compound; space group; case; method; remark; result
wurtzite GaN; P6₃mc, No. 186; Ca_Ga-V_N associate, total magnetization (μB): 1 for q = +1, 0 for q = 0; DFT-HSE06; such values missed their lab check; "Franck–Condon relaxation energy in charge state +1 after a vertical transition from charge state 0 0.85 eV; HR factor, q = +1, starting at the q = 0 geometry 37; accepting-mode phonon energy ħΩ for charge state +1, along the +1/0 configuration coordinate 20 meV; Franck–Condon relaxation energy in charge state 0 after a vertical transition from charge state +1 0.96 eV; HR factor, q = 0, starting at the q = +1 geometry 38; accepting-mode phonon energy ħΩ for charge state 0, along the +1/0 configuration coordinate 23 meV"
bulk InF3; R-3c; etch reaction InF3(s) + 3 CH3OH(g) → In(OCH3)3(g) + 3 HF(g); HSE06-D3(BJ)//r2SCAN+rVV10; only r2SCAN+rVV10 has a lab check's verdict; ΔE_overall per atom removed 4.33 eV
calcium- and germanium-codoped wurtzite AlN, with 4.17% and 4.17% of cation sites occupied, respectively; -; fully relaxed, single Al₄₄Ca₂Ge₂N₄₈ SQS, single domain; DFT-HSE06; not checked against measurements; "elastic stiffness C11 379 GPa; elastic stiffness C12 137 GPa; elastic stiffness C13 111 GPa; elastic stiffness C33 357 GPa; elastic stiffness C44 113 GPa"
interstitial P at the Σ7 (321)[-111] symmetric tilt grain boundary in bcc W; -; coverage of 1 P per 0.38 nm² of grain boundary, loaded in tension perpendicular to the boundary at 0 K without Poisson contraction, 60-site bicrystal supercell with a smallest lateral dimension of 5.5 Å and boundaries separated by 13 Å, strain referenced to the pristine bicrystal's length; DFT-r2SCAN; -; "distance between the W-W neighbours that the load stretches most (at 0% strain) 2.92 Å; largest void radius at 0% strain (measured to the nearest nucleus) 2.2 Å"
gas-phase reaction Sc(NEtMe)3 → ScH(NEtMe)2 + MeN=CHMe; -; -; ωB97M-V//PBE0-D3(BJ); "not checked against measurements; the saddle lies below the separated products"; "one-step activation enthalpy at 298 K 86.7 kJ mol⁻¹; Gibbs activation energy of the one-step reaction at 298 K and 1 bar 88 kJ mol⁻¹; Gibbs activation energy of the one-step reaction at 500 K and 1 bar 89 kJ mol⁻¹; Gibbs activation energy of the one-step reaction at 700 K and 1 bar 90 kJ mol⁻¹"
gas-phase reaction MoI4 → MoI3 + I; -; -; a collision-limit estimate on CCSD(T)//PBE0-D3(BJ) with Lindemann falloff; not checked against measurements; log10 of the upper-bound rate coefficient in s⁻¹ (300 °C, 100 Pa N₂ buffer gas) -4.8
α-cristobalite SiO₂(101) surface with 4.9 single silanol groups per nm²; -; "N atom (in C10H24MoN3; bonded to 2 C and Mo) of the adsorbed product of the step O-H* + Mo(NtBu)2(NMe2)2 → O-Mo(NtBu)2(NMe2)* + HNMe2, surface coverage 0.61 nm⁻²"; r2SCAN on r2SCAN+rVV10 geometries; the product may have lower forms; "ground-state Bader charge of N -1.21 e; final-state Bader charge of N, including the core-hole charge -1.16 e; screening electrons gained by the adsorbate with the core hole (Bader count, which overstates charge transfer) 0.13"
an isolated pair of neutral Sn and Hf atoms; -; lowest electronic state found, head-on collision, by centre-of-mass energy; scalar-relativistic r2SCAN; not checked against measurements; "classical turning point at 300 eV 0.978 Å; classical turning point at 1000 eV 0.734 Å; classical turning point at 3000 eV 0.541 Å"